bilayer of a-HfO<sub>2</sub> on top of a-In<sub>2</sub>O<sub>3</sub>, O atom (bonded to 2 Hf at 2.06 to 2.13 Å and 1 La at 2.24 Å; bonded to the added La; 2.8 Å into the amorphous HfO2 from the interface) at an O vacancy with 2 La in place of 2 Hf beside it (charge 0; 1.6 Å into the amorphous HfO2 from the interface) in a stack by PBEsol ΔSCF on HSE06 geometries (remark: atoms' shifts narrowly missed their lab check; one small model of the interface; includes a wider rearrangement of the stack) => O 1s BE shift vs. the same atom without the defect -0.22 eV, O 1s core-level shift in the initial-state approximation, with respect to the same atom in the absence of the defect -0.13 eV, final-state contribution to the O 1s core-level shift relative to the same atom without the defect -0.09 eV
amorphous In-Zn mixed oxide with a molar In-to-Zn ratio of 2:1, O atom (neighbours In at 2.14 Å (which has 5 O), In at 2.19 Å (5 O), In at 2.24 Å (6 O), In at 2.28 Å (6 O)), melt-quench model no. 1, without defects, 1 eV smearing, energy calibration from the experimental ZnO peak position by LAK with a full core hole on r2SCAN geometries (remark: such values missed their lab check; a learned potential made the glass) => O K-edge XANES onset energy at σ = 0.25 Mb 531.65 eV, O K-edge XAS intensity-weighted average energy (IWAE, 528–548 eV) 538.06 eV, O K-edge XAS peak position (1st of 4 peaks) 534.1 eV, absorption peak position E<sub>peak</sub> at the O K edge (peak 2 of 4) 536.9 eV, O K-edge photoabsorption peak location (no. 3 of 4) 540.8 eV, O K-edge NEXAFS peak position (4th of 4) 542.6 eV